At the rev-vdW-DF2 level, the reaction SiIN(C(CH3)(NCH3))(CH3)* → SiN(C(CH3)(NCH3))(CH3)* + I* on Ni/Si-terminated NiSi(111) (remark: this method missed its lab check; the surface itself rearranges) shows a barrier height from the adsorbed reactant to the transition state of 0.21 eV.
At the rev-vdW-DF2 level, the Br adatom on Si-terminated TiSi(210) (lattice parameters b < c < a) (remark: this method missed its lab check on binding energies) shows a harmonic-oscillator adsorption free energy at 10 Pa, 200 °C of -2.27 eV, a harmonic-oscillator adsorption free energy at 10 Pa, 300 °C of -2.07 eV and a harmonic-oscillator adsorption free energy at 10 Pa, 400 °C of -1.87 eV.
At the RPBE on rescaled rev-vdW-DF2 geometries level, S substituting for one W atom in the first layer of the W(110) surface (sulfur relaxes away from the ideal site) (remark: the same calculation in rev-vdW-DF2 missed its lab check on pure metals; metastable, as the impurity lies lower away from the site) shows a formation energy of substitutional S on the W site relative to H2S(g) − H2(g) and W(s) of -1.11 eV and an energy change on moving the impurity to this site from an equivalent site 4.4 Å below the surface of -3.89 eV.
According to DFT-r2SCAN, interstitial H at the coincidence interface of Si-terminated CoSi2(111) with N-terminated wurtzite AlN(000-1) (area per solute 1.10 nm², supercell with 9:13 surface cells, rotation angle 13.9°, in-plane strains in AlN of 0.7% and 0.7%) (remark: this method missed its lab check; an idealized interface, with no sites tried inside the AlN; the conductor would break within itself first) has a Rice-Wang ΔW_sep per solute, solute retained on the cleaved CoSi2 surface (< 0 embrittling) of -0.21 eV and a ΔW_sep (solute on the CoSi2 fracture surface) of -0.03 J/m2.
According to DD-RSH-CAM, the point defect Au_Zn in indium gallium zinc oxide in #160 (remark: a further charge may be stable; this method missed its lab check) has a minimum stable charge q_min of -1 e.
According to DFT-r2SCAN, PdZr in #63 (after r2SCAN structural relaxation, unit cell with a < c < b) (remark: the lattice has imaginary phonons at 295 K in one or more functionals) has an average Fermi velocity of 4.53 ×10⁵ m/s.
At the ωB97M-V//r2SCAN+rVV10 with a CCSD(T) cluster correction level, the reaction Cl* + H* → HCl(g) (recombinative desorption; both atoms leave one Si atom) with both atoms from the first of two neighbouring top atoms that aren't dimerised (SiH-Cl and SiH-H) on otherwise H-covered silicon(001)-2×1, strained by +3.0% in-plane (2.51 nm² surface cell) (remark: not checked against measurements) shows a reaction energy ΔE_r to the isolated products of 2.66 eV, a ΔE_r to the adsorbed product state, prior to desorption of 2.46 eV and a desorption energy of the gaseous product of 0.20 eV.
At the LAK on r2SCAN geometries level, an O atom (bonded to 2 In and 1 Ga; 3.11 Å from the defect) at interstitial H (charge -1; as H on metal; nearest metals In at 2.0 Å, In at 2.0 Å, In at 2.8 Å, In at 2.9 Å and In at 3.0 Å) in a-InGaZnO (In:Ga:Zn = 3:1:1) (remark: such values missed their lab check; a learned potential made the glass; usually not the lowest form at this charge; includes a lasting rearrangement of the glass) shows a nuclear quadrupole coupling constant C_Q of ¹⁷O of 4.70 MHz.
At the DFT-r2SCAN level, bismuth interstitial in amorphous Si3N4 (in the -1 charge state, mean over the most stable site of each cell) (remark: this method missed its lab check; a learned potential made the glass; the guest binds to a flaw of the glass in some cells) shows a d_NN of Bi of 2.29 Å.
According to DFT-HSE06, the point defect Pb_Si in beta-silicon nitride in #176 (M_tot = 1 μ_B at q = -1, M_tot = 0 μ_B at q = -2) (remark: one charge is never the lowest (negative U); it has rearranged away from the named sites; such energies were too low in their lab check) has an E_em for electron capture at q = -1 (vertical, if radiative) of 0.49 eV, a vertical absorption energy for exciting an electron from the defect at charge -2 to the conduction band of 4.40 eV, a vertical PL energy, valence band hole captured by the defect at q = -2 of 1.37 eV and a vertical photoionisation energy for hole release from charge state -1 of 5.28 eV.
At the DFT-PBEsol level, wz-AlN:Zn,Ti with 16.7% Zn and 16.7% Ti as percentages of all cation sites ((0001) film, +1% biaxial strain, one Al32Zn8Ti8N48 SQS) (remark: the same calculation in HSE06 missed its lab check) shows a calculated band gap (counting any defect levels) of 1.40 eV.
According to DFT-r2SCAN, P at the Mo(110)/TaN(0001) coincidence interface with Ta-terminated WC-type TaN (area per solute 1.05 nm², supercell with 15:14 surface cells, rotation angle 0.4°, in-plane strains in TaN of 1.4% and -0.7%) (remark: not checked against measurements; an idealized interface, with no sites tried inside the TaN; the host has moments that may be an artifact) has a free-surface segregation energy of a solute from a substitutional site in bulk Mo to the TaN fracture surface (negative if bound) of -2.75 eV.
According to r2SCAN on r2SCAN+rVV10 geometries, a free-standing (110) film of 8 cation layers cut from monoclinic (P21/c) Hf0.5Zr0.5O2 (Hf and Zr in alternate planes, with 1 × (O replaced by NH) on each face per 38 Å² cell) (remark: not checked against measurements; sensitive to the arrangement of H) has an absolute vacuum-level difference between the two surfaces of 0.05 eV.
According to B2GP-PLYP-D3(BJ)//ωB97X-D3(BJ), the gas-phase dissociation Hf(NH2)2(NMe2) → Hf(NH2)2 + NMe2 (remark: not checked against measurements; the spin-orbit correction may lower a closed shell slightly too much) has a BDE(0 K) of 3.87 eV.
According to r2SCAN-D4/SMD//B3LYP-D4, the aqueous cleavage of the Si-O bond of Si(OSiH3)2Cl-OSiH3 (a cluster model of SiO2) by water (3 further explicit waters, in pure water, associative path) (remark: this method missed its lab check) has a Gibbs free energy barrier at 25 °C (largest rise from the reactants or any preceding minimum) of 58.6 kJ/mol and a log10 of the per-bond transition state theory rate in s⁻¹ at 25 °C in pure H2O of 2.5.
According to RPBE, diffusion of the Al vacancy along the coincidence interface of Al-terminated θ-CuAl2(001) with O-terminated α-quartz SiO2(0001) (commensurate 3:5 interface supercell, rotated 15°, SiO2 strained 3.5%/-0.4%) (remark: the same calculation in r2SCAN missed its lab check; an idealized interface; may depend on the cell's width) has a segregation energy referenced to the identical defect in bulk CuAl2 (negative values favor segregation) of -1.46 eV.
According to HSE06-D3(BJ)//r2SCAN+rVV10, the etch step (*O)3SiH + H2O(g) → (*O)3Si(OH) + H2(g) (H2O replacing H) on α-cristobalite SiO2(101) with 4.9 Si-H per nm² (1.63 nm² surface cell) (remark: not checked against measurements) has an energy of adsorption before reaction (negative = favourable) of -0.21 eV, a ΔE_rxn with reactants and products at infinite separation of -0.94 eV, a ΔE_rxn from isolated reactants to adsorbed products (before desorption) of -1.01 eV and a desorption energy of the gas-phase product of 0.08 eV.
At the transition-state theory on rev-vdW-DF2//r2SCAN+rVV10 level, the reaction O-[C4H12NSi]* + Hf(NMe2)4 → O-Hf(NMe2)3* + [C4H12NSi]NMe2 (Hf(NMe2)4 = tetrakis(dimethylamido)hafnium) at a full inhibitor layer of bis(dimethylamino)dimethylsilane (bound by SiMe2(NMe2)2 + H* → SiC4H12N* + C2H7N; 3.1 per nm²), less one molecule per cell, on amorphous Ta2O5 with 4.7 OH/nm² (10 Pa gas pressure, 1.27 nm² cell) (remark: not checked against measurements; from a constrained structure, not a true saddle; one patch of a glass that a learned potential made; other bonds change too; the slab has a lower form; the true top may be higher; with estimated vibrations) shows a log10 of net reaction events per site per second at 150 °C, disregarding competing reactions of -18.8, a log10 of net reaction events per site per second at 250 °C, disregarding competing reactions of -16.5 and a log10 of net reaction events per site per second at 350 °C, disregarding competing reactions of -14.9.
According to DFT-r2SCAN, H_i in a supercell of m-HfO2(010) between TiN(001) electrode slabs (m-HfO2, interface 1, distance to outer electrode plane 4.2 Å, defect density 9.4×10¹³/cm²) (remark: one site in one model; includes another atom's leaving its site) has an electrons donated by the defect to the electrode (Bader) of -0.40, a net Bader charge of the H atom of -0.57 e and a nearest-neighbour distance of the H atom (H–Hf) of 1.97 Å.
At the DFT-PBEsol level, the solute Au on the (111) surface of Ni in Fm-3m (unreconstructed, with the A step (close-packed, with a square microfacet), on the vicinal (557) surface with terraces 12.0 Å wide, one Au per 7.3 Å of step, with Au in place of a top-layer Ni atom in the terrace's middle) (remark: converged only to about 0.04 eV) shows a ΔΦ relative to the clean surface of 0.03 eV.
According to HSE06 on r2SCAN+rVV10 geometries, a T-phase (P42/nmc) HfO2 (001) film with 5 layers of metal ions and vacuum on both sides (indices in the a, b, c = 3.6, 3.6, 5.2 Å setting, adsorbate-free) (remark: not checked against measurements) has a relative energy of the parent bulk polymorph, referenced to bulk monoclinic P21/c of 154.7 meV per cation.
According to r2SCAN+rVV10, the 180° domain wall parallel to (11-20) in GaN (wurtzite, P6_3mc) (armchair IDB) has an average gallium bond length within a domain of 1.944 Å, a mean Ga bond length at the domain wall of 1.938 Å and a mean Ga bond length at the transition state for domain-wall motion of 1.931 Å.
According to LAK on r2SCAN geometries, an O atom (bonded to 2 Ga and 2 Zn at 1.90 to 2.21 Å) in amorphous In-Ga-Zn oxide (In:Ga:Zn = 1:3:6) (defect-free, quenched sample 4) (remark: such values missed their lab check; a learned potential made the glass) has a nuclear quadrupole coupling constant C_Q of ¹⁷O of 3.95 MHz.
According to optB88-vdW//rev-vdW-DF2, the reaction Rh(C2H4)2(Cp)* → Rh(cyclo[CCHCHCHCH])(C2H4)2* + H* on Rh(111) precovered with 12.7 H per nm² (surface cell area 1.57 nm²) (remark: the same calculation in rev-vdW-DF2 missed its lab check on clean surfaces' barriers) has a barrier height from the adsorbed reactant to the transition state of 0.39 eV and a change in apparent activation energy relative to the clean surface, both measured from the gas phase of 0.07 eV.
According to LAK on r2SCAN geometries, a Ga atom (neighbours O at 1.82, 1.92 and 1.95 Å; H at 1.95 Å; nearest metal Zn at 2.70 Å; 1.69 Å from the defect) with the most spin in its sphere at an O vacancy holding one H (charge 0; as H on metal; the missing O was bonded to 2 Ga and 1 Zn; nearest metals Ga at 1.7 Å, Zn at 1.9 Å, Ga at 1.9 Å, Ga at 2.9 Å and Zn at 3.5 Å) in a-InGaZnO (In:Ga:Zn = 1:3:2) (remark: a learned potential made the glass; this form is never the stable one in HSE06) has an integrated s spin density within the atom's PAW sphere of 0.119 electrons, a p-orbital spin population in the atom's PAW sphere of 0.103 electrons and a d contribution to the atomic spin moment inside the PAW sphere of 0.008 electrons.
At the DFT-r2SCAN level, an O atom (bonded to 2 In and 2 Zn; 3.08 Å from the defect) at interstitial H (charge -1; as H on metal; nearest metals Zn at 1.7 Å, Zn at 1.7 Å, In at 2.7 Å, In at 3.0 Å and Zn at 3.0 Å) in amorphous InZnO_x (In/Zn = 1/5) (remark: such values missed their lab check; a learned potential made the glass; usually not the lowest form at this charge) shows a nuclear quadrupole coupling constant C_Q of ¹⁷O of 3.55 MHz and an EFG tensor asymmetry of 0.51.
According to CCSD(T)//PBE0-D3(BJ), the gas-phase reaction RuH2(PF3)4 → Ru(PF3)4 + H2 (remark: not checked against measurements) has a ΔH_298K for the reaction of 162.9 kJ/mol.
At the DD-r2SCAN level, the point defect Ga_Sn in tetragonal rutile stannic oxide (ground-state configuration in each charge state) (remark: the supercell may bias an open shell's anisotropy; not checked against measurements) shows a lowest diagonal component of the elastic dipole tensor in its principal axes, for charge state +1 and a Fermi level at the valence band edge (positive if it swells the crystal) of -12.8 eV, a second-largest principal value of the elastic dipole tensor P_ij at q = +1 with the Fermi level at the valence band edge (positive sign for expansion) of -3.8 eV and a P_max(q = +1, E_F = E_VBM), largest eigenvalue of the elastic dipole tensor (positive = expansion) of 8.8 eV.
According to r2SCAN-D4//ωB97X-D3(BJ), the unimolecular gas-phase decomposition of CH2NH2 to NH2 + CH2 (parent molecule: aminomethyl radical) (remark: not checked against measurements) has a BDE(0 K) of 4.15 eV.
According to PBE0-D3(BJ)//ωB97X-D3(BJ), the gas-phase ion-pair formation e⁻ + GeH(OMe) → GeH⁻ + OCH3⁺ (rearranged) + e⁻ (remark: not checked against measurements) has a thermochemical threshold E_th(0 K) of 9.75 eV.
According to ωB97M-V//r2SCAN+rVV10, aniline adsorbed on hydroxylated wurtzite ZnO(0001), with 5.6 bridging OH per nm² (1.08 nm² cell) (remark: not checked against measurements; includes a rearrangement of the surface; the polar slab has an unscreened field) has a molecular ΔE_ads (negative for binding) of -1.66 eV.
According to rev-vdW-DF2//r2SCAN+rVV10, the etch reaction CuCl2(s) + NMe3(g) → CuCl2(NMe3)(g) of CuCl2(s) in C2/m (remark: only r2SCAN+rVV10 has a lab check's verdict) has an overall reaction energy, normalised to the number of atoms removed of 0.31 eV.